Crystal & Space group & System & Method & Remark & Result \\
\hline
InGaB2N4 & P1 & - & GGA-PBEsol & - & hole effective mass m_h* harmonically averaged over directions 0.491 m_e \\
monoclinic Sn2ZrS4Se2 & No. 12 & - & r²SCAN+D3(BJ) & doubtful & hole effective mass m_h* harmonically averaged over directions 0.390 m_e \\
monoclinic C20H14S2 & No. 14 & - & TASK & - & hole effective mass m_h* harmonically averaged over directions 3.234 m_e \\
triclinic C10H3Br2Cl2IN2 & No. 1 & - & r²SCAN+D3(BJ) & doubtful & hole effective mass m_h* harmonically averaged over directions 8.810 m_e \\
tetragonal TiZrO4 & No. 113 & [001] axis strained by +2%, remaining dimensions unchanged & GGA-PBEsol & - & hole effective mass m_h* harmonically averaged over directions 2.214 m_e; E_strain 6.218 meV per atom; uniaxial stress σ (positive in tension) 8.940 GPa \\
perovskite LuLaO3 & - & - & GGA-PBEsol & - & hole effective mass m_h* harmonically averaged over directions 1.098 m_e \\
Cs2PtSb2 & Cmcm & - & GGA-PBEsol & doubtful & hole effective mass m_h* harmonically averaged over directions 0.451 m_e \\
β-tridymite SiO2 & P63/mmc & +3.6% shear strain between [1-100] and [0001] & BLYP & doubtful & hole effective mass m_h* harmonically averaged over directions 1.500 m_e \\
tetragonal VLi3O4 & No. 121 & - & r²SCAN & doubtful & hole effective mass m_h* harmonically averaged over directions 5.840 m_e \\
rhombohedral PbAl2BaO6 & No. 148 & - & r²SCAN & - & hole effective mass m_h* harmonically averaged over directions 1.601 m_e \\
monoclinic ZrSnSSe3 & No. 11 & - & rev-vdW-DF2 & doubtful: the gap is so narrow that the bands may be inverted & hole effective mass m_h* harmonically averaged over directions 0.597 m_e \\
monoclinic MgNa4Si2Se6 & No. 5 & -2% [100] uniaxial strain & LAK & doubtful & hole effective mass m_h* harmonically averaged over directions 1.474 m_e \\